compound & system & functional & remark & total ionization cross section at an incident electron energy of 200 eV [Å²] & total ionization cross section at an incident electron energy of 500 eV [Å²] & total ionization cross section at an incident electron energy of 1000 eV [Å²] \\
\hline
gaseous XeF & name: xenon monofluoride & binary-encounter-Bethe (BEB) theory on G0W0 levels//ωB97X-D3(BJ) & not checked against measurements & 4.78 & 2.86 & 1.75 \\